DFT results

We ran r2SCAN on Sr₂AgP₂O₈ (C2/m, #12) and found that its ρ is 4.07 g cm⁻³, its energy relative to the most stable decomposition products is 4 meV atom⁻¹ and its cohesive energy per atom is 5.35 eV per atom. When Pa₂BaO₆ (P4/mmm, #123) is calculated with PBEsol, the ρ is 7.18 g cm⁻³. When CeCu3Mn4O12 (Im-3) is calculated with r2SCAN, the ρ is 6.36 g cm⁻³, the energy relative to the most stable decomposition products is -7 meV atom⁻¹, the cohesive energy per atom is 5.07 eV per atom and the D(EF) is 0.37 per eV per atom. When Lu₃O₄Cl (Cm, #8) is calculated with r2SCAN, the ρ is 8.71 g cm⁻³, the energy relative to the most stable decomposition products is 86 meV atom⁻¹ and the cohesive energy per atom is 6.80 eV per atom. When lithium thioantimonate (Li₃SbS₄) (Pmn2₁, #31) is calculated with PBEsol, the ρ is 2.62 g cm⁻³. When BeCoO2 (I-42d) is calculated with r2SCAN+U, the ρ is 4.61 g cm⁻³. Experimentally, SiAs2 (Pbam) has a density of 4.3 g/cm³. We ran r2SCAN+rVV10 on silicon diarsenide (SiAs₂) (P3̄1m, #162) and found that its ρ is 4.43 g cm⁻³, its cohesive energy per atom is 3.64 eV per atom and its D(EF) is 0.117 per eV per atom. We ran PBE on Be₃SrO₄ (P6̄2c, #190) (treated as non-magnetic) and found that its ρ is 3.57 g cm⁻³ and its cohesive energy per atom is 5.91 eV per atom. In the lab, SbBr3 (alpha, P212121) shows a density of 4.36 g/cm³ (calculated from X-ray cell). We ran r2SCAN+D4 on antimony tribromide (SbBr₃) (Pnma, #62) and found that its ρ is 4.35 g cm⁻³ and its energy relative to the most stable decomposition products is -257 meV atom⁻¹. When FeCsSe₂ (Immm, #71) is calculated with PBE, the ρ is 4.31 g cm⁻³, the energy relative to the most stable decomposition products is -48 meV atom⁻¹ and the cohesive energy per atom is 3.51 eV per atom. We ran r2SCAN on FeMnTl₃S₄ (P1, #1) and found that its ρ is 5.85 g cm⁻³, its energy relative to the most stable decomposition products is 22 meV atom⁻¹ and its cohesive energy per atom is 3.51 eV per atom. We ran r2SCAN on calcium nitride bromide (Ca₂NBr) (R3̄m, #166) and found that its ρ is 3.55 g cm⁻³, its energy relative to the most stable decomposition products is -126 meV atom⁻¹ and its cohesive energy per atom is 4.21 eV per atom.